* NiAl3 (space group P-6m2): PBEsol average volume per atom 14.2 Å3/atom